{"compound": "amorphous InGaZnO4 cooled from the melt at 3 K/ps", "system": "Zn atom (neighbours O at 1.90, 1.94, 1.99 and 2.33 Å; H at 1.81 Å; nearest metal Zn at 2.78 Å; 1.81 Å from the defect) at interstitial H (charge 0; as H on metal; nearest metals Zn at 1.8 Å, Zn at 2.1 Å, In at 2.6 Å, Zn at 2.8 Å and In at 3.1 Å)", "method": "HSE06 on r2SCAN geometries", "remark": "a learned potential made the glass; the structure isn't a minimum in HSE06; the isotropic part lacks core polarization; this form is never the stable one in HSE06", "⁶⁷Zn Fermi contact coupling constant [MHz]": -30.3, "⁶⁷Zn hyperfine principal value (smallest in magnitude) [MHz]": -10.6, "intermediate-magnitude ⁶⁷Zn A-tensor principal component [MHz]": -39.2, "largest-magnitude principal value of the ⁶⁷Zn hyperfine tensor [MHz]": -41.0}